Simulation summary

- Sb2Te3 (R-3m), tetradymite structure, in tension along [10-10], other stresses relaxed: rev-vdW-DF2 (remark: the same calculation in r2SCAN+rVV10 missed its lab check; in r2SCAN+rVV10 an instability sets in before the peak) ideal tensile strength σ_ideal at the first Cauchy stress maximum 5.73 GPa
- wurtzite AlN (P63mc), B on Al's site next to Y on Al's site, charge -1, spin 1/2, about Cs symmetry, nucleus: Al with 4 N at 1.89 to 1.92 Å, 3.13 Å from the atom with the most spin, mean of 2 alike: HSE06 (remark: the isotropic part lacks core polarization) smallest-magnitude principal component of A(²⁷Al) 34.0 MHz, ²⁷Al principal hyperfine constant Aii (middle in magnitude) 34.5 MHz, principal ²⁷Al hyperfine coupling of largest magnitude 40.1 MHz
- Ta2C (P-3m1, no. 164), rhodium replacing tantalum, chemical-potential range limited by precipitation of the pure elements or by vacancies forming spontaneously, without other compounds as competing phases: RPBE on r²SCAN geometries (remark: not checked against measurements) heat of solution of bulk rhodium at the Ta-rich limit 1.81 eV, heat of solution of bulk rhodium at the C-rich limit 0.82 eV
- bare monoclinic WO3(001), reaction ZnEt2 → ZnEt* + Et* (dissociative adsorption), 1.08 nm² cell: rev-vdW-DF2//r²SCAN+rVV10 (remark: not checked against measurements; charge probably enters the slab's conduction band, so it's sensitive to the k-mesh and method) reaction energy at the most stable site found, from separated reactants to product -1.55 eV
- SiO2(101) (α-cristobalite, 4.9 NH2/nm²), reaction N-H* + BCl3 → N-BCl2* + HCl (first ligand exchange), computational cell spanning 1.63 nm^2: HSE06-D3(BJ)//r²SCAN+rVV10 with a CCSD(T) cluster correction (remark: r2SCAN+rVV10 missed its lab check on barriers; the surface is metastable, as it has a lower form) transition-state energy above the adsorbed reactants 0.81 eV, energy of the transition state with respect to the infinitely separated reactants -0.86 eV, reverse energy barrier from the product state before desorption 0.21 eV, overall activation energy (maximum energy increase from any state to any later state, including desorption) 0.98 eV
- aqueous equilibrium [Sc(H2O)7]³⁺ + Br⁻ ⇌ [ScBr(H2O)5]²⁺ + 2 H2O: ωB97M-V/SMD//B3LYP-D4 with no outer waters (remark: this method missed its lab check; the method's mean absolute error on like measurements is 9.3 log units) log10 K_assoc at T = 25 °C 5.4, standard Gibbs free energy of reaction at 25 °C -30.7 kJ/mol
- amorphous 5:1:3 indium-gallium-zinc oxide, O atom (bonded to 2 In, 1 Ga and 1 Zn; 2.97 Å from the defect) at an O vacancy with one H 3.0 Å away (charge -1; as H on metal; the missing O was bonded to 1 Ga and 2 Zn; the metals nearest to the vacant site are Ga at 1.6 Å, Zn at 1.7 Å, Zn at 2.0 Å, Zn at 3.0 Å and Zn at 3.2 Å): LAK on r²SCAN geometries (remark: such values missed their lab check; a learned potential made the glass; it may ionize in a larger cell; metals trap two of the electrons, and in HSE06 such forms are almost never as stable as charge +1) ¹⁷O quadrupolar coupling constant C_Q 2.02 MHz
- Ge(100)-(2×1):H,SH in which every dimer carries one SH and one H and every SH sits on the same side of the row, etch step (*Ge)2(*GeH)Ge(SH) + HF(g) + H2O(g) → (*Ge)2GeF(SH) + *GeH2 + H2O(g) (HF breaking the Ge-Ge dimer bond, with H2O as the proton's relay), at the site Ge, initially S at 2.26 Å and Ge at 2.45, 2.46, 2.50 Å, surface cell of 1.28 nm²: r²SCAN+rVV10 germanium-fluorine distance in the transition-state geometry, for the bond that forms 1.91 Å, oxygen-hydrogen distance in the transition-state geometry, for the bond that forms 1.04 Å, germanium-hydrogen distance in the transition-state geometry, for the bond that forms 2.34 Å, fluorine-hydrogen distance in the transition-state geometry, for the bond that breaks 1.42 Å, oxygen-hydrogen distance in the transition-state geometry, for the bond that breaks 1.01 Å, Ge-Ge distance at the transition state, a bond that the reaction breaks 3.37 Å
- 180° ferroelectric domain wall parallel to (010) in the polar orthorhombic (Pca2_1) phase of Zr0.821Ti0.179O2, tetragonal distortion of opposite sign in the two domains, polar layers at the same height, Pbca locally, 1 random configuration, cell size 168 sites: LDA on r²SCAN+rVV10 geometries (remark: not checked against measurements) domain wall formation energy per unit area -1 mJ/m²
- amorphous HfO2 surface at a coverage of 6.7 F atoms per nm², C atom (bonded to 3 H and C) of intact adsorbed EtOH, surface coverage 0.84 nm⁻²: HSE06 ΔSCF on r²SCAN+rVV10 geometries (remark: its lab check passed, but had no case like this; one small patch, and a learned potential made the glass; the surface is metastable, as it has a lower form; a bond of the surface opens) C 1s binding energy (referenced to the vacuum level of the adsorbate-free surface, calibrated to one measured line) 290.88 eV
- wurtzite ZnO, lead replacing zinc, neutral point defects, number density 1·10²⁰ cm⁻³: HSE06 (partly with r²SCAN force constants) + T-matrix and Boltzmann transport (remark: the same calculation in r2SCAN missed its lab check; the longest shear waves are probably too slow) avg. phonon-defect relaxation rate 1/τ_def (f = 0.5 THz) 0.20 ns⁻¹, avg. phonon-defect relaxation rate 1/τ_def (f = 1 THz) 11 ns⁻¹
- amorphous In-Zn oxide (In:Zn = 2:1), In atom (bonded to 6 O; 2.73 Å from the defect) at interstitial H (charge -1; as a hydroxyl; nearest metals In at 2.4 Å, In at 2.7 Å, In at 2.7 Å, In at 3.3 Å and In at 3.4 Å): r²SCAN (remark: such values missed their lab check, which had only other elements; a learned potential made the glass; it may ionize in a larger cell; metals trap two of the electrons, and in HSE06 such forms are almost never as stable as charge +1; the sign means little, as η is near 1) quadrupole coupling constant C_Q of ¹¹⁵In -174 MHz, asymmetry parameter η of the electric field gradient tensor 0.93
- amorphous In-Zn oxide (In:Zn = 1:2), O atom (bonded to 2 In and 2 Zn at 2.06 to 2.13 Å), defect-free, quenched sample 6: r²SCAN with semicore states (remark: such values missed their lab check; a learned potential made the glass) ¹⁷O quadrupolar coupling constant C_Q 1.75 MHz
- monoclinic ZrO2 (P21/c), Ir on Zr's site, charge +3, spin 2, about C1 symmetry, nucleus: O with 1 Ir at 1.86 Å and 2 Zr at 2.20 to 2.26 Å, 1.86 Å from the atom with the most spin: r²SCAN on HSE06 geometries (remark: in a test radical the isotropic part was over 25% off the all-electron value) isotropic ¹⁷O hyperfine constant A_iso -9.86 MHz, anisotropic ¹⁷O hyperfine coupling constant b (A∥ = a + 2b) 6.24 MHz
- Al3Ni2 (P-3m1, no. 164), P bound to the Al vacancy, most stable Al vacancy site, P with 5 Ni and 6 Al neighbors: r²SCAN (remark: not checked against measurements; includes the vacancy's move to another kind of site) vacancy trapping energy of interstitial phosphorus neglecting zero-point energy (positive when trapping is favorable) 3.62 eV, interstitial P–vacancy binding energy including zero-point energy (positive = attractive) 3.63 eV
- Ti(CH3)Cl3* → Ti(CH2)Cl3* + H* on Si-terminated C54-TiSi2(111) (8.8 preadsorbed Si/nm²), periodic surface cell of 1.36 square nanometres: RPBE//rev-vdW-DF2 (remark: the clean surface was searched harder than the layer; only an estimate, as no saddle converged) change in transition-state energy from the clean surface, with both energies relative to the gas 0.14 eV
- dissociation of adsorbed SiBr2Cl2 to adsorbed SiBr2Cl and Cl on Sc/Si-terminated ScSi(010) (unit cell with c < a < b): harmonic transition-state theory on optB88-vdW//rev-vdW-DF2 (remark: the same calculation in rev-vdW-DF2 missed its lab check on barriers; it probably has a faster way to split; only an estimate, as no saddle converged; a reactant or product has no intact minimum) log10 of the reverse rate constant in s⁻¹ at 300 °C, per site at unit coverages -23.2
- amorphous In-Zn-O with In:Zn = 1:3, O atom (of a hydroxyl; neighbours Zn at 1.91 Å (which has 4 O), In at 2.16 Å (5 O), In at 2.17 Å (6 O); H at 1.073 Å; 1.07 Å from the defect) at interstitial H (charge +1; as a hydroxyl; nearest metals Zn at 2.4 Å, Zn at 2.5 Å, In at 2.6 Å, In at 2.7 Å and In at 2.7 Å): r²SCAN with half a core hole (remark: such values missed their lab check; a learned potential made the glass) oxygen K-edge absorption threshold shift ΔE relative to the same atom in the absence of the defect 1.72 eV, O K-edge XAS spectral centroid relative to that of the same atom in the absence of the defect 1.75 eV
- strontium-doped wurtzite Zn0.67Mg0.33O (4.17% of cation sites), zero external stress, single Zn30Mg16Sr2O48 SQS cell, lowest-lying free (unconstrained) switching path found, 48-f.u. cell: LDA (remark: not checked against measurements) energy barrier to polarisation reversal, ΔEb 54.7 meV per formula unit
- ZrHfO4 (Pc, no. 7), hafnium vacancy, μ_tot(q = 0) = 0 μB, μ_tot(q = -1) = 1 μB: HSE06 + one-dimensional multiphonon theory (remark: the same atoms are lower as another defect; a lower electronic state was found; the carrier changes its orbital on the way; one vibration describes it poorly; the host also self-traps holes; other routes probably dominate; such values missed their lab check badly, and real capture can be far faster) direct nonradiative multiphonon hole capture cross section at T = 300 K, initial charge state -1 2.9e-20 cm², direct nonradiative multiphonon hole capture cross section at T = 450 K, initial charge state -1 1.3e-18 cm², hole trapping coefficient at 300 K via direct multiphonon emission, trap charge state -1 prior to capture 2.2e-13 cm³/s, apparent activation energy Eσ for hole capture at charge -1, from the cross-section near 300 K 0.29 eV
- Zn-Si co-doped wurtzite GaN with 16.7% Zn and 16.7% Si on the cation sites, (0001) film, -2% biaxial strain, Ga32Zn8Si8N48 SQS cell, homogeneous polarization switching via the h-BN-like structure: r²SCAN (remark: the same calculation in r2SCAN+rVV10 missed its lab check; real films switch at far lower fields) forward-switching intrinsic Ec, from the steepest gradient of the energy–polarization path 54.1 MV/cm, backward-switching intrinsic Ec, from the steepest gradient of the energy–polarization path 53.4 MV/cm
- initially bare Al(111), then modified (added Cl: 14.5 per nm²), recoil ejection of Al2Cl6 from the surface, kick along the outward normal to the group Al2Cl6 as a whole, which has 1 Al-Cl bond to the surface and whose Al lies 1.21 Å below the highest atom, 0.83 nm² cell at 0 K: RPBE on r²SCAN geometries (remark: the same calculation in r2SCAN missed its lab check on differences between elements' cohesive energies) energy to remove a neutral Al2Cl6 fragment to infinity without any relaxation 1.28 eV
- NH2/NH-terminated β-Si3N4(10-10) (4.5 NH2/nm², 4.5 NH/nm²), etch step (*N)3Si(NH2) + HF(g) + H2O(g) → (*N)3SiF + H2O(g) + NH3(g) (HF replacing NH2, with H2O as the proton's relay), lateral cell size: 1.32 nm²: HSE06-D3(BJ)//r²SCAN+rVV10 with a ωB97M-V cluster correction (remark: r2SCAN+rVV10 missed its lab check on barriers; a better way to the gas may need less) overall activation energy (maximum energy rise from any state to any later state, desorption included) 1.04 eV
- wurtzite GaN, pair made of zinc replacing gallium and fluorine replacing nitrogen, charge +1, Cs symmetry, atom: the defect's F, with 3 Ga and 1 Zn as neighbours: r²SCAN Einstein frequency along the stiffest axis (all other atoms fixed) 272 cm⁻¹, middle principal Einstein frequency of the atom with the rest of the lattice held fixed 254 cm⁻¹, Einstein wavenumber along the softest principal axis (all other atoms fixed) 231 cm⁻¹
- amorphous 4:1:1 indium-gallium-zinc oxide, O atom (bonded to 1 In, 1 Ga and 2 Zn; 2.56 Å from the defect) at an O vacancy holding two H (charge 0; as two H on metals; the missing O was bonded to 3 In and 1 Zn; nearest metals In at 2.2 Å, Zn at 2.2 Å, In at 2.3 Å, In at 2.5 Å and Ga at 3.2 Å): HSE06 on r²SCAN geometries (remark: such values missed their lab check; a learned potential made the glass; the sign means little, as η is near 1) ¹⁷O quadrupolar coupling constant C_Q -2.51 MHz
- RhSi (Pnma, no. 62), tin impurity atoms dissolved, chemical-potential range limited by precipitation of the pure elements or by vacancies forming spontaneously, without other compounds as competing phases: r²SCAN (remark: not checked against measurements) activation energy for interstitial diffusion at equilibrium under Rh-rich conditions, referenced to the most stable site 5.98 eV, activation energy for interstitial diffusion at equilibrium under Si-rich conditions, referenced to the most stable site 4.29 eV
- P substitution for Mo at the (103)[010] symmetric tilt GB in C11b-type MoSi2, replacing the least crowded molybdenum atom, one solute atom for every 0.99 nm²: r²SCAN (remark: not checked against measurements) solute binding energy relative to a substitutional site in bulk MoSi2, negative if bound -1.40 eV
- the reaction cyclo[CH(CH3)CH2N(CH3)2SiHO]* → cyclo[CH(CH3)CH2N(CH3)2SiO]* + H* on Ni(111): rev-vdW-DF2 (remark: this method missed its lab check) forward barrier Ea,fwd, referenced to the adsorbed reactant 0.01 eV
- low-density a-InGaZnO4 model with ρ = 5.53 g·cm⁻³, In atom (bonded to 5 O; 3.33 Å from the defect) at interstitial H (charge +1; as a hydroxyl; nearest metals In at 2.7 Å, In at 2.8 Å, In at 3.0 Å, Ga at 3.2 Å and Ga at 3.3 Å): r²SCAN (remark: such values missed their lab check, which had only other elements; a learned potential made the glass; includes a lasting rearrangement of the glass) quadrupole coupling constant C_Q of ¹¹⁵In -220 MHz, asymmetry parameter η of the electric field gradient tensor 0.68
- zinc-blende GaP, tin replacing phosphorus, μ_tot(q = +1) = 2 μB, μ_tot(q = 0) = 1 μB: DD-r²SCAN (remark: the spin is unsure; such values missed their lab check) Eem for electron capture at q = +1 (vertical, if radiative) 1.86 eV, vertical optical ionization energy, electron to the conduction band, initial charge state 0 2.25 eV, vertical optical emission energy, defect to valence band, charge 0 before capture 0.11 eV, vertical optical ionization energy, hole to the valence band, initial charge state +1 0.49 eV
- amorphous Ta2O5 with 4.7 OH per nm², Hf atom (in C4H12HfN2; bonded to 2 N, and to 3 O of the surface) of the adsorbed product of the step O-H* + O-Hf(NMe2)3* → (O)2Hf(NMe2)2* + HNMe2 (earlier: Hf(NMe2)4 binds at O-H and loses NMe2 as HNMe2), coverage 0.79 per nm²: r²SCAN on r²SCAN+rVV10 geometries (remark: one small patch, and a learned potential made the glass; the surface is metastable, as it has a lower form; the product may have lower forms) Q_Bader of Hf (ground state) 2.46 e, Q_Bader of Hf (final state, incl. core-hole charge) 2.53 e, number of electrons gained by the adsorbate on core-hole formation from Bader analysis, which overestimates the charge transfer 0.38
- WH3Cl3···SiH3Cl product complex formed by gas-phase ligand exchange between WH2Cl4 and SiH4, spin singlet: ωB97M-V//ωB97X-D3(BJ) (ωB97X-V for some structures) (remark: not checked against measurements) H(298 K) − ΣH(free reactants, 298 K) -63.8 kJ/mol